Calculated properties

When CH3NCH* → CH3N* + CH* on the Si-terminated TiSi(210) surface (b < c < a) is calculated with optB88-vdW//rev-vdW-DF2 (remark: the same calculation in rev-vdW-DF2 missed its lab check), the activation energy from the adsorbed reactant is 0.86 eV. We ran RPBE//rev-vdW-DF2 on the reaction Ru(Me-amd)2(CO)2* → Ru(Me-amd)2(CO)* + CO* on Ru(0001) precovered with 5.0 H per nm² (1.59 nm² cell, Me-amd: N,N'-dimethylacetamidinate) (remark: the search may have missed a lower arrangement of the layer) and found that its activation energy from the adsorbed reactant is 0.62 eV, its apparent activation energy relative to the gas-phase reactant is 0.53 eV and its transition-state energy relative to that on the clean surface, both referenced to the gas phase is 0.27 eV. When the bond scission of adsorbed CH2C(CH2)OH that gives CH2C(CH2)O* and H* on iridium (111) is calculated with optB88-vdW//rev-vdW-DF2 (remark: the same calculation in rev-vdW-DF2 missed its lab check), the activation energy from the adsorbed reactant is 0.48 eV. We ran r2SCAN+rVV10//rev-vdW-DF2 on the elementary step Zn(C2H5)2* → Zn(C2H5)* + C2H5* on Mo(110) at an Zn precoverage of 14.3 nm⁻² (lateral cell area: 1.12 nm²) (remark: the same calculation in rev-vdW-DF2 missed its lab check on clean surfaces' barriers) and found that its activation energy from the adsorbed reactant is 0.14 eV, its apparent activation energy relative to the gas-phase reactant is -0.84 eV and its transition-state energy relative to that on the clean surface, both referenced to the gas phase is 1.09 eV. When SiI2CH2CHCH2 dissociation into CH2CHCH2 and SiI2 on the Ni-terminated (100) surface of δ-Ni2Si (lattice axes b < a < c) is calculated with rev-vdW-DF2 (remark: this method missed its lab check), the activation energy from the adsorbed reactant is 0.90 eV. We ran rev-vdW-DF2 on the reaction CH3NH* → CH2NH* + H* on Si-terminated CoSi2(111) (remark: this method missed its lab check) and found that its activation energy from the adsorbed reactant is 1.41 eV. We ran optB88-vdW//rev-vdW-DF2 on dissociation of adsorbed AlH3 into AlH2* and H* on Al-terminated Al3Ti(110) (remark: the same calculation in rev-vdW-DF2 missed its lab check) and found that its activation energy from the adsorbed reactant is 0.34 eV and its apparent activation energy relative to the gas-phase reactant is -1.52 eV. When SiH2(ads) → SiH(ads) + H(ads) on Si-terminated tetragonal WSi2(112) is calculated with rev-vdW-DF2 (remark: this method missed its lab check; the barrier may be too low, as DFT didn't follow the whole path), the activation energy from the adsorbed reactant is 0.56 eV.